Calculated properties

Compound  Symmetry  System  Method  Remark  Result
non-crystalline Ga-Zn oxide of metal composition Ga:Zn = 5:1  -  O atom (bonded to 2 Ga and 1 Zn at 1.81 to 2.08 Å), no defects, quench #6  DFT (r2SCAN)  such values missed their lab check; a learned potential made the glass  quadrupole coupling C_Q of ¹⁷O 4.64 MHz; field-gradient asymmetry η 0.39
amorphous InGaZnO_x (In/Ga/Zn molar ratio 1/4/1)  -  O atom (bonded to 2 Ga and 1 Zn; 3.82 Å from the defect) at an O vacancy (charge +2; the missing O was bonded to 1 In, 1 Ga and 1 Zn; nearest metals Ga at 2.4 Å, Zn at 2.6 Å, In at 2.6 Å, Ga at 2.8 Å and Ga at 2.9 Å)  LAK on r²SCAN geometries  such values missed their lab check; a learned potential made the glass  quadrupole coupling C_Q of ¹⁷O 5.28 MHz
bare MgO(100)  -  ordered monolayer of the phosphonic acid C12H27O3P (R-PO(OH)2 → RPO3H* + H*, R = dodecyl, H* on a surface anion)  BEEF-vdW on rev-vdW-DF2 geometries  not checked against measurements; a small difference, which magnifies errors  reaction energy per added molecule (on going from 3.25 to 3.79 per nm², negative if favourable) -1.6 eV
clean (1̄11) face of HfO₂ in the monoclinic phase  -  C atom (in C11H10Co2O5; bonded to O and Co, and to Hf of the surface) of the adsorbed product of the step CCTBA → CO* + C11H10Co2O5* (CCTBA dissociates at its Co-C bond), 0.76 nm⁻² coverage  HSE06 ΔSCF on r²SCAN+rVV10 geometries  not checked against measurements; the product may have lower forms; less sure, as electrons probably drifted into a level that the hole pulls down  core-level C 1s binding-energy shift (relative to C bonded to O and Co in gaseous CCTBA, a mean over 6 such atoms) -0.83 eV
third transition state in the aqueous cleavage of the Si-P bond of Si(OH)3-PH2 (a cluster model of phosphorus-doped silicon) by F⁻  -  3 further explicit waters, etchant at 1 mol/L, associative path; at this point: H transfer  B3LYP-D4/C-PCM  -  Si-P distance (bond to the leaving group) 3.969 Å; magnitude of the imaginary frequency 1106 cm-1
the reaction NiCp(NO)* → Ni(NO)* + (Cp)* on Ni-terminated δ-Ni2Si(100) (axes b < a < c) precovered with 13.4 Si per nm²  -  1.05 nm² cell  rev-vdW-DF2  this method missed its lab check on clean surfaces' barriers; the barrier may be too high, as the path starts above the reactants' lowest state; the surface itself rearranges; the clean surface was searched harder than the layer; DFT didn't follow the whole path; it binds differently on the clean surface  energy of the transition state less that on the clean surface, both relative to the gas 0.62 eV
Mg cluster (n = 3) deposited on α-cristobalite SiO₂(101) with 4.9 Q³ (single) silanols per nm²  -  lowest-energy flat-lying configuration  r²SCAN+rVV10  may include a change of the surface itself  shortest Mg-Mg distance within the cluster 3.12 Å; shortest distance to a surface O atom 2.15 Å; net Bader charge on the cluster 0.32 e; net Hirshfeld spin moment on the cluster 0.0 μB; adhesion energy against the free cluster frozen in this shape (positive if bound) 0.75 eV
bimolecular gas-phase exchange GaF₃ + SiH(CH₃)₃ → GaHF₂ + SiF(CH₃)₃  -  -  PW6B95-D3(BJ)//ωB97X-D3(BJ)  not checked against measurements  activation enthalpy at 298 K (from separated reactants, singlet path) -23.2 kJ/mol
the reaction CH3C(CH)O* → CH3C(C)O* + H* on Pt(111)  -  -  harmonic transition-state theory on r²SCAN+rVV10//rev-vdW-DF2  the same calculation in rev-vdW-DF2 missed its lab check on barriers  log10 of the forward rate constant in s⁻¹ (200 °C) 7.3; log10 of the forward rate constant in s⁻¹ (300 °C) 8.5; log10 of the forward rate constant in s⁻¹ (400 °C) 9.3; log10 of the backward rate constant in s⁻¹ (300 °C, per site at unit coverages) 4.4
O vacancy near the amorphous Al₂O₃/amorphous SiO₂ interface  -  3.2 Å from interface 2 in a-Al₂O₃, coordinated by 3 Al  DFT (r2SCAN)  one site in one model; not converged with the cell's size; an unsure charge correction; a lower structure may be missing; the same calculation in HSE06 missed its lab check  effective correlation energy U (charge +1) -0.79 eV
Ir  Fm-3m  randomly placed Sn atoms on Ir sites, 2.9 per 100 lattice sites  r²SCAN on PBEsol geometries  -  rough share of the projected density of states at the Fermi level (on Ir) 99 %; rough share of the projected density of states at the Fermi level (on Sn) 1 %
4H-carborundum  P6₃mc  complex formed by vanadium at the Si position and Mg at the Si position, 4H polytype, charge +1, Cs symmetry, local vibrational mode: the 4th highest of 4, mostly of atoms other than the defect's Mg, in a phonon gap  DFT (r2SCAN)  its lab check passed, but had no case like this  isotope shift of the harmonic wavenumber (²⁶Mg in place of ²⁴Mg at the defect's Mg) -0.6 cm-1
abstraction MoBr₄(g) + SiCl₃(g) → MoBr₃(g) + SiBrCl₃(g)  -  -  ωB97M-V//ωB97X-D3(BJ)  -  Eckart tunneling factor at the highest transition state (100 °C) 1; Eckart tunneling factor at the highest transition state (200 °C) 1; Eckart tunneling factor at the highest transition state (300 °C) 1; Eckart tunneling factor at the highest transition state (400 °C) 1
bimolecular gas-phase exchange TiF₄ + In(CH₃)₃ → Ti(CH₃)F₃ + In(CH₃)₂F  -  -  transition-state theory with Eckart tunneling on r²SCAN-D4//ωB97X-D3(BJ)  not checked against measurements; a lower saddle may exist; overstated, as the saddle lies below the reactants  log10 of the rate constant in cm³ molecule⁻¹ s⁻¹ (100 °C, high-pressure limit) -18.8; log10 of the rate constant in cm³ molecule⁻¹ s⁻¹ (200 °C, high-pressure limit) -16.6; log10 of the rate constant in cm³ molecule⁻¹ s⁻¹ (300 °C, high-pressure limit) -15.3; log10 of the rate constant in cm³ molecule⁻¹ s⁻¹ (400 °C, high-pressure limit) -14.9
O/W(110) at a coverage of 1.2 atoms/nm²  -  recoil ejection of WO from the surface, single trajectory, E_recoil = 11.56 eV, whole-group kick of WO (shared ligands counted) outward along the normal, 10 W-W + 2 O-W anchoring bonds, W depth 1.16 Å below the highest atom, 0.85 nm² cell at 0 K, departing fragment = kicked atoms + attached ligands − anything broken off  r²SCAN molecular dynamics  -  magnetic moment within the departing fragment's atomic spheres (at 16.13 fs) 0.00 μB; magnetic moment within the departing fragment's atomic spheres (at 33.46 fs) 0.00 μB; magnetic moment within the departing fragment's atomic spheres (at 54.46 fs) 2.17 μB; magnetic moment within the departing fragment's atomic spheres (at 78.46 fs) 3.44 μB; magnetic moment within the departing fragment's atomic spheres (at 105.46 fs) 3.32 μB; magnetic moment within the departing fragment's atomic spheres (at 138.46 fs) 3.78 μB
Si₀.₅Ge₀.₅(100)-(2×1) with the dangling bond of every dimer atom saturated by one H  -  C atom (in C2H2; bonded to H and C, and to Si of the surface) of reacted C2H2 (inserted into a surface Ge-Si bond), 0.82 nm⁻² coverage  PBEsol ΔSCF on r²SCAN+rVV10 geometries  one random arrangement of the alloy; other products may be lower; less sure, as electrons probably drifted into a level that the hole pulls down  core-level C 1s binding energy (from the vacuum level of the adsorbate-free surface, calibrated to one measured line) 288.46 eV
bare θ-TaN(0001), ending in Ta  -  ordered monolayer of the phosphonic acid C12H27O3P (R-PO(OH)2 → RPO3H* + ½ H2, R = dodecyl), coverage 3.84 molecules nm⁻², 2 per surface cell  BEEF-vdW on rev-vdW-DF2 geometries  this kind of calculation missed its lab check; such changes were mostly too negative; a head's P has sunk onto the metal, so it's no plain phosphonate; a packing with broken molecules is lower, so the layer may not last; a proton has passed between the heads, so the equation gives their average form  change in work function on coating -2.02 eV
clean β-Ga₂O₃(010) surface  -  N atom (in H8NSi3; bonded to 3 Si, and to Ga of the surface) of reacted trisilylamine (split into H8NSi3 (on Ga and O) and H (on Ga)), 0.73 nm⁻² coverage  PBEsol ΔSCF on r²SCAN+rVV10 geometries  not checked against measurements; the surface is metastable, as it has a lower form; other products may be lower  core-level N 1s binding-energy shift (relative to N bonded to 3 Si in gaseous SiH3(NSi2H6)) 1.02 eV
rupture of the silicon–silicon bond in a SiH₂F-SiH₃ cluster representing silicon by HF together with H₃O⁺ in aqueous medium  -  associative mechanism, 3 additional explicit waters, preformed etchant complex at 1 mol/L  PBE0-D3(BJ)/SMD//B3LYP-D4  this method missed its lab check  Gibbs energy barrier at 25 °C (largest rise from the reactants or any minimum reached first) 119.7 kJ/mol; log10 of the Eyring rate per bond in s⁻¹ (25 °C, 1 mol/L of preassociated etchant) -8.2
hafnium zirconate (HfZrO₄)  Pc  complex formed by the H interstitial and W at the Hf position (Hᵢ–W_Hf), polar orthorhombic phase, Hf and Zr in alternate (001) planes, charge 0, spin 1/2, about C1 symmetry, nucleus: O with 1 W at 2.12 Å, 2 Zr at 2.16 to 2.30 Å and 1 Hf at 2.26 Å, 2.12 Å from the atom with the most spin  hybrid DFT (HSE06)  -  principal ¹⁷O hyperfine value (smallest in size) 4.56 MHz; principal ¹⁷O hyperfine value (middle in size) -7.10 MHz; principal ¹⁷O hyperfine value (largest in size) 7.15 MHz; core-polarization part of the isotropic ¹⁷O hyperfine coupling 1.69 MHz
N on O's site with added H near the interface of amorphous SiO2 on amorphous InGaZnO4  -  1.3 Å into the amorphous SiO2 from interface 1  hybrid DFT (HSE06)  one site in one model; not checked against measurements  passivation reaction energy (negative if exothermic) exchanging atoms with H2 molecules (Fermi level at mid-gap of amorphous InGaZnO4) -2.76 eV
layered hexagonal (held flat) Al0.67Sc0.33N with Y on 16.7% of the cation sites  -  clamped to the wurtzite phase's (0001) plane at 0% biaxial strain, one quasi-random Al24Sc16Y8N48 cell  r²SCAN+rVV10  -  effective coordination number of N 3.6; mean bond length of N 1.977 Å
interstitial Cl in amorphous In-Ga-Zn-O with an In:Ga:Zn atomic ratio of 3:2:1  -  -  DFT (r2SCAN)  a learned potential made the glass; not checked against measurements; a lower hop is often missed; one hop doesn't show how mobile it is  standard deviation over sites of the lowest single-hop barrier (charge -1, Cl moves to another place) 0.58 eV
B transport along the symmetric Σ13 (510)[001] tilt grain boundary in bcc Mo  -  -  DFT (r2SCAN)  this method missed its lab check  energy of the substitutional B above the most stable state of B there 1.86 eV; energy of the interstitial B above the most stable state of B there 0.00 eV
β-Si3N4(0001) with 6.0 NH2 and 6.0 NH per nm²  -  reaction N-H* + SiMe(OMe)3 → N-SiMe(OMe)2* + MeOH (first ligand exchange), 1.50 nm² cell  rev-vdW-DF2//r²SCAN+rVV10  r2SCAN+rVV10 missed its lab check on barriers; a higher saddle may lie on the way  activation barrier (from the adsorbed state) 1.06 eV; transition-state energy (relative to the separated reactants) 0.45 eV; reverse barrier (from the adsorbed products) 0.61 eV; overall barrier (largest rise from any state to a later one, desorption included) 1.06 eV
gas-phase dissociation SnMe(NMe2)2⁺ → SnMe(NMe2) + NMe2⁺ (rearranged)  -  -  ωB97M-V//ωB97X-D3(BJ)  not checked against measurements  dissociation energy at 0 K 0.71 eV
reaction chd* → cyclo[CH2CHCHCHCHCH]* + H* on Si/Ti-terminated C54-TiSi2(131) (axes a < b < c)  -  chd: 1,3-cyclohexadiene  harmonic transition-state theory on rev-vdW-DF2  this method missed its lab check on barriers  log10 of the forward rate constant in s⁻¹ (200 °C) 7.9; log10 of the forward rate constant in s⁻¹ (300 °C) 8.7; log10 of the forward rate constant in s⁻¹ (400 °C) 9.3; log10 of the backward rate constant in s⁻¹ (300 °C, per site at unit coverages) 9.2; log10 of the reaction probability per collision from the gas (300 °C) 0.0
monoclinic indium gallium zinc oxide (InGaZnO₄)  P2/m  complex formed by a Ga vacancy and a Zn antisite on the Ga site (V_Ga–Zn_Ga), no cation disorder, net spin moment 0 μB in charge state -2 and 1 μB in charge state -3, charge state -2 being a metastable configuration  hybrid DFT (HSE06)  one charge is never the lowest (negative U); may be a broken-symmetry spin state; the pair isn't bound at some charges; the carrier changes its orbital on the way; such barriers missed their lab check, and real ones can be far lower  Marcus capture barrier (hole capture at charge -3) 0.07 eV
tungstenite (tungsten(IV) sulfide)  P6₃/mmc  complex formed by Mo at the W position and C at the S position (Mo_W–C_S), 2H polytype, at the measured lattice, charge 0, Cs symmetry, local vibrational mode: the 4th highest of 5, mostly of atoms other than the defect's C, in a phonon gap  DFT (r2SCAN)  -  share of the mode's kinetic energy (on a Mo 2.02 Å from the defect's C) 0.41; share of the mode's kinetic energy (on a W 2.01 Å from the defect's C) 0.10; share of the mode's kinetic energy (on a nearby W) 0.09; share of the mode's kinetic energy (on a nearby S) 0.07; share of the mode's kinetic energy (on a W 2.02 Å from the defect's C) 0.04
wurtzite AlN  P63mc  Ca on Al's site next to Ca on Al's site, charge -1, spin 1/2, about Cs symmetry, nucleus: Al with 4 N at 1.84 to 1.89 Å, 1.84 Å from the atom with the most spin, mean of 2 alike  hybrid DFT (HSE06)  -  quadrupole coupling eQVzz/h of ²⁷Al 4.35 MHz; field-gradient asymmetry η 0.57; net spin on the atom (in its Voronoi cell) -0.002 electrons; net s spin on the atom (in its PAW sphere) -0.003 electrons; net p spin on the atom (in its PAW sphere) -0.007 electrons; net d spin on the atom (in its PAW sphere) 0.004 electrons
fluorinated α-Al2O3(0001), with 15.3 bridging F per nm², then modified (O replaced by 2 F: 0.7 per nm²)  -  recoil ejection of AlF from the surface, kick along the outward normal to the group AlF as a whole with ligands that it shared with its neighbours, which has 2 Al-O, 3 Al-F and 1 F-Al bonds to the surface and whose Al lies 3.50 Å below the highest atom, 1.37 nm² cell at 0 K, one trajectory after a recoil of 13.75 eV, the departing fragment being the kicked atoms with any ligands that hung on them, less any that have broken away  r²SCAN molecular dynamics  may be off, as the trajectory didn't conserve energy well  force pulling the departing fragment back (at 7.26 fs) 8.76 eV/Å; force pulling the departing fragment back (at 15.51 fs) 5.58 eV/Å; force pulling the departing fragment back (at 25.51 fs) 3.44 eV/Å; force pulling the departing fragment back (at 38.58 fs) 3.04 eV/Å; force pulling the departing fragment back (at 52.34 fs) 0.12 eV/Å; force pulling the departing fragment back (at 67.35 fs) -0.72 eV/Å
product complex of the gas-phase protolysis NbCp(CO)4 + HI → NbI(CO)4 + CpH  -  total electron spin 0  ωB97X-D3(BJ)  -  H-C distance (bond that the reaction forms) 1.10 Å; H-C Mayer bond order (bond that the reaction forms) 0.95